DFT results

Q: What does r²SCAN+rVV10 give for a polar o-phase (Pca21) ZrO2 (100) film with 6 layers of metal ions and vacuum on both sides (c as the polar axis, adsorbate-free 1×2 supercell of area 51 Å² containing 1 Mg_Zr and 1 V_O, dopants in the first cation layer from the surface) (remark: not checked against measurements; the doped film is only metastable)?
A: The energy of solution of Mg from B1 MgO, releasing monoclinic ZrO2 is 0.326 eV per Mg and the doping-induced change in the vacuum level difference (dopant-side surface minus opposite surface) is -0.01 eV.

Task: estimate the rev-vdW-DF2 result for the surface reaction Si3H8_ad → SiH3SiH2SiH2_ad + H_ad on Si-terminated MoSi2(112) (tetragonal phase) in the presence of 5.6 coadsorbed I per nm² (supercell area of 1.24 nm²) (remark: this method missed its lab check on clean surfaces' barriers; the surface itself rearranges; the barrier may be far too high, as the path may not begin at the reactant's lowest pose; the layer rearranges into a higher form than its reference, and a lower one may exist; the search may have missed a lower arrangement of the layer).
Answer: energy barrier for the surface reaction from the adsorbed initial state 1.16 eV

Q: What does r2SCAN give for an interstitial chromium atom in fluorite calcium difluoride?
A: The distance between Cr and its nearest neighbor F in the -4 charge state is 2.47 Å.

Task: estimate the DD-PBE0 on HSE06 geometries result for interstitial carbon neighboring a titanium-on-silicon substitution in 4H-carborundum (4H polytype, charge +1, spin 1/2, on the quasi-cubic site of Si, about Cs symmetry, nucleus: Si with 4 C at 1.86 to 1.93 Å, 4.54 Å from the atom with the most spin) (remark: this charge is never the stable one; the isotropic part lacks core polarization).
Answer: ²⁹Si isotropic hf coupling (Axx + Ayy + Azz)/3 -34.7 MHz and anisotropic ²⁹Si hyperfine constant b (A∥ = a + 2b) -3.80 MHz

Task: estimate the LAK on r²SCAN geometries result for an O atom (bonded to 2 Ga and 1 Zn; 3.90 Å from the defect) at an O vacancy with one H 2.0 Å away (charge -1; as H on metal; the missing O was bonded to 1 In and 2 Ga; the metals nearest to the vacant site are In at 1.5 Å, Ga at 2.0 Å, Ga at 2.6 Å, Zn at 3.3 Å and Ga at 3.4 Å) in amorphous In-Ga-Zn-O (In:Ga:Zn = 2:3:1) (remark: such values missed their lab check; a learned potential made the glass; it may ionize in a larger cell; metals trap two of the electrons, and in HSE06 such forms are almost never as stable as charge +1).
Answer: C_Q(¹⁷O) 5.06 MHz

Task: estimate the r2SCAN result for an O atom (bonded to 3 In and 1 Zn; 2.51 Å from the defect) at an O vacancy holding one H (charge -1; as H on metal; the missing O was bonded to 1 In, 1 Ga and 2 Zn; nearest metals Zn at 1.6 Å, Ga at 1.7 Å, Zn at 2.0 Å, In at 2.6 Å and Zn at 3.2 Å) in amorphous In-Ga-Zn oxide (In:Ga:Zn = 4:2:3) (remark: such values missed their lab check; a learned potential made the glass; it may ionize in a larger cell; metals trap two of the electrons, and in HSE06 such forms are almost never as stable as charge +1).
Answer: C_Q(¹⁷O) 1.91 MHz and quadrupolar asymmetry parameter ηQ 0.75

Task: estimate the r²SCAN+rVV10 result for the etch step (*NH)(*O)SiF2 + HF(g) + HF(g) → (*NH)SiF3 + *OH + HF(g) (HF breaking the Si-O back bond, with a second HF as the proton's relay; once the site has reacted with 1 HF) on NH2/OH/NH-terminated a-Si2N2O (1.7, 3.4 and 3.4 groups/nm², respectively) (at the Si coordinated before reaction to two F (1.58, 1.60 Å), one O (1.62 Å) and one N (1.68 Å), the 1.62 Å bond breaking, 1.18 nm² cell) (remark: not checked against measurements; a better way to the gas may need less; its edge-sharing tetrahedra may be unusually reactive; one patch of a glass that a learned potential made; one site of one small amorphous model; the surface is metastable, as it has a lower form).
Answer: E_des of the gaseous product 0.73 eV

Task: estimate the r2SCAN result for F diffusion along the bcc Mo Σ3[1-10](112) STGB (remark: this method missed its lab check).
Answer: Em of interstitial F along [1-10] 0.86 eV and Em of interstitial F along [11-1] 1.01 eV